PBEsol + non-self-consistent spin-orbit coupling on rescaled r2SCAN geometries predicts that a free-standing 0.77 nm thick (100) film of Ir in Fm-3m (4 atomic layers, with 6.7 N atoms/nm² adsorbed in an ordered layer on the top face, 300 K, current along [001]) (remark: not checked against measurements) has a ballistic electrical conductance per unit width with a rigid -0.2 eV shift of the Fermi level of 12.5 G₀/nm, a ballistic electrical conductance per unit width with a rigid -0.1 eV shift of the Fermi level of 13.1 G₀/nm, a ballistic electrical conductance per unit width with a rigid +0.1 eV shift of the Fermi level of 11.8 G₀/nm and a ballistic electrical conductance per unit width with a rigid +0.2 eV shift of the Fermi level of 11.9 G₀/nm.
HISS predicts that H interstitial near the amorphous HfO2/amorphous In2O3 interface (0.5 Å into the amorphous HfO2 from interface 2, bonded to 1 O at charge +1, bonded to 2 In at charge -1) (remark: one site in one model; a metastable level in HSE06; its depth differs with its charge; the same calculation in HSE06 missed its lab check) has a (0/-1) charge transition level above the VBM of amorphous In2O3 of 1.90 eV.
ωB97X-D3(BJ) predicts that gaseous InFCl2⁺ (doublet, cation of: dichlorofluoroindium) has a r(In-F) of 1.868 Å, a central atom–ligand distance d(In–Cl) of 2.343 Å, a bond angle ∠(Cl–In–Cl) of 71 deg, a smallest Cl–In–F bond angle of 144 deg and a maximum bond angle θ(Cl-In-F) of 145 deg.
rev-vdW-DF2 predicts that Re substitutional at the Se site of freestanding single-layer 2H-WSe2 has an equilibrium charge state at midgap of 0.00 e.
r2SCAN+rVV10 + spin-orbit coupling predicts that Zr substitutional at the Mo site of freestanding single-layer 2H-MoSe2 (remark: such values missed their lab check) has a (-/2-) thermodynamic transition level above the valence band edge of 1.31 eV, a (-/2-) thermodynamic transition level below the conduction band edge of 0.16 eV and a (-1/-2) transition level referenced to vacuum of -4.17 eV.
RPBE on r2SCAN geometries predicts that solute Cu atoms in VN (vanadium(III) nitride) in P-6m2, hexagonal (rich limits set by the pure elements or spontaneous vacancies, ignoring other compounds) (remark: not checked against measurements) has a V-rich equilibrium activation enthalpy of interstitial diffusion, with its most stable site as the zero of energy of 6.81 eV and a N-rich equilibrium activation enthalpy of interstitial diffusion, with its most stable site as the zero of energy of 8.75 eV.
B2GP-PLYP-D3(BJ)//ωB97X-D3(BJ) gives gaseous Mo(allyl)(CO) (name: (allyl)(carbonyl)molybdenum) (remark: a ground state's spin is unsure; spin-contaminated) an E_elec(S = 3/2) − E_elec(S = 1/2) of 0.17 eV and an electronic energy of the sextet relative to the doublet of 0.59 eV.
HISS predicts that nitrogen substituting for oxygen in amorphous indium gallium zinc oxide (In:Ga:Zn = 2:2:1) (at an O site originally bonded to Ga at 1.82 Å, Ga at 1.86 Å, Zn at 1.95 Å, Fermi level at the conduction band minimum, against ½N2 and ½O2) (remark: a learned potential made the glass; not checked against measurements, and a related check on crystals missed; one site in one model) has an E_f (q = +1) of 6.00 eV and an E_f (q = -1) of 4.30 eV.
LAK on r2SCAN geometries gives an O atom (bonded to 2 In, 1 Ga and 1 Zn; to 1 In, 1 Ga and 1 Zn without the defect; 3.07 Å from the defect) at interstitial H (charge -1; as a hydroxyl; nearest metals Zn at 2.6 Å, Ga at 2.6 Å, In at 2.8 Å, Ga at 2.9 Å and Zn at 3.3 Å) in a-In–Ga–Zn–O with cation ratio In:Ga:Zn = 3:2:1 (remark: such values missed their lab check; a learned potential made the glass; metals trap two of the electrons, and in HSE06 such forms are almost never as stable as charge +1; includes a lasting rearrangement of the glass) a nuclear quadrupole coupling constant C_Q of ¹⁷O of 3.03 MHz.
rev-vdW-DF2 predicts that a vdW stack of 4 MoS2 monolayers in an AbA/BcB/CbC/AcA arrangement (sites lettered from the bottom, anions in capitals) (remark: not checked against measurements) has an interlayer distance between the facing atomic planes of layers 1 and 2 from the bottom of 3.018 Å, an interlayer distance between the facing atomic planes of layers 2 and 3 from the bottom of 3.039 Å and an interlayer distance between the facing atomic planes of layers 3 and 4 from the bottom of 3.018 Å.
r2SCAN on HSE06 geometries gives La_Hf in monoclinic hafnium(IV) oxide in P2_1/c, monoclinic (charge +2, spin 3/2, about C1 symmetry, nucleus: Hf with 7 O at 2.05 to 2.18 Å, 7.05 Å from the atom with the most spin) (remark: a lower, rearranged state exists) a Voronoi spin population of the atom of -0.020 electrons.
RPBE//r2SCAN+rVV10 predicts that the reconstructed fluorinated wurtzite ZnO(10-10) surface bearing F, after replacement of 2.2 O atoms per nm² with 2 F each (1.34 nm² cell) (remark: a rebuilt layer, which a real surface needn't reach) has a ΔV_vac relative to the unmodified surface, referenced to the bulk-like potential in the slab interior of 0.12 eV.
CCSD(T)//PBE0-D3(BJ) predicts that the gas-phase reaction BEt3 → BEt2 + Et (remark: not checked against measurements) has a bond dissociation enthalpy (BDE) at 298 K of 415.5 kJ/mol.
r²SCAN predicts that Re2C in P6_3/mmc, hexagonal (remark: not checked against measurements) has a Re-s fraction of the projected DOS at the Fermi energy of 1 %, a Re-p fraction of the projected DOS at the Fermi energy of 1 %, a Re-d fraction of the projected DOS at the Fermi energy of 87 % and a C-p fraction of the projected DOS at the Fermi energy of 11 %.
r2SCAN on HSE06 geometries predicts that V_Zr-V_O in HfZrO4 (hafnium zirconate) in Pc, monoclinic (polar orthorhombic phase, Hf and Zr in alternate (001) planes, charge -3, spin 1/2, on the O site with 1 Hf and 2 Zr at a mean 2.11 Å, about C1 symmetry, nucleus: O with 2 Hf at 2.13 to 2.22 Å and 2 Zr at 2.13 to 2.26 Å, 5.59 Å from the atom with the most spin) (remark: in a test radical the isotropic part was over 25% off the all-electron value) has an isotropic hyperfine parameter a for ¹⁷O of -14.2 MHz and an electron–nuclear dipolar coupling constant T for ¹⁷O (A∥ = A_iso + 2T) of -1.13 MHz.
optB88-vdW//r2SCAN+rVV10 predicts that the reaction toluidine → C7H8N* + H* (by N-H scission; toluidine = p-toluidine) on clean (111) surface of copper (0.88 nm² cell) (remark: r2SCAN+rVV10 missed its lab check on barriers) has an ETS − EIS, with the adsorbed state as initial state (IS) of 1.65 eV and a TS energy relative to separated reactants of 0.55 eV.
r²SCAN predicts that an O atom (bonded to 2 In and 2 Zn; to 2 In and 1 Zn without the defect; 2.59 Å from the defect) at interstitial H (charge -1; as H on metal; nearest metals Zn at 1.7 Å, In at 1.9 Å, In at 2.8 Å, Zn at 3.0 Å and Zn at 3.2 Å) in a-In–Ga–Zn–O with cation ratio In:Ga:Zn = 3:1:2 (remark: not checked against measurements; a learned potential made the glass; usually not the lowest form at this charge; includes a lasting rearrangement of the glass; without the cell's charged background, about 0.2 eV higher per unit of positive charge; with the core hole its sign may differ) has an O 1s binding energy shift without final-state effects, relative to the O average in the defect-free film of -0.06 eV and an O 1s binding energy shift without final-state effects, relative to the same atom in the absence of the defect of 0.05 eV.
r2SCAN+rVV10//rev-vdW-DF2 predicts that the reaction CH3OH* → CH3O* + H* on Ru(0001) precovered with 1.3 PhEt per nm² (1.59 nm² cell, PhEt: ethylbenzene) (remark: not checked against measurements) has a reaction energy with each species adsorbed separately of -0.69 eV.
HSE06 predicts that a near-interface O vacancy with 2 N substituted for 2 O beside it, for amorphous HfO2 on amorphous InGaZn4O7 (0.6 Å into the amorphous InGaZn4O7 from interface 1) (remark: one site in one model; this method missed its lab check) has an A_iso(14N) of the atom with the highest spin population, q = +3 of 29.2 MHz.
B3LYP-D4/C-PCM predicts that the intermediate in the aqueous cleavage of the Ge-Ge bond of GeH2(GeH3)-GeH3 (a cluster model of germanium) by OH⁻ (3 further explicit waters, etchant at 1 mol/L, direct path with no adduct; at this point: with the bond broken and a new group on the center) has a Ge–Ge distance to the leaving group of 4.363 Å, an internuclear separation R(Ge–O) of the new bond of 1.837 Å and an angle θ between the newly formed bond and the bond to the leaving group (LG) of 93 deg.
rev-vdW-DF2 predicts that dissociation of adsorbed SiI3CH3 into SiI2CH3* and I* on Si-terminated Mo3Si(110) (remark: not checked against measurements) has a reaction energy with each species adsorbed separately of -0.56 eV.
PBEsol + Boltzmann transport with a constant mean free path gives ScAuGe in P63mc (r2SCAN structure) (remark: not checked against measurements) a Δρ⊥/ρ0 (orbital, averaged over three axes, Bλ = 100 T·nm) of 1.3 %, a Δρ⊥/ρ0 (orbital, averaged over three axes, Bλ = 1000 T·nm) of 59 %, a longitudinal Lorentz-force magnetoresistance Δρ/ρ0 (three-axis mean, B × mean free path = 100 T nm) of 0.28 % and a longitudinal Lorentz-force magnetoresistance Δρ/ρ0 (three-axis mean, B × mean free path = 1000 T nm) of 8.0 %.
PBE0-D3(BJ) gives the gas-phase reaction In(OtBu) → In(OH) + Me2C=CH2 (remark: not checked against measurements) a ΔH(298 K) of reaction of 65.5 kJ/mol and a ΔrS(298 K, 1 bar) of 164 J/(mol K).
ωB97M-V//ωB97X-D3(BJ) gives the gas-phase dissociative electron attachment e⁻ + GeCl3(OtBu) → GeCl2(OtBu)⁻ + Cl (remark: not checked against measurements) a 0 K thermochemical threshold energy of 0.38 eV.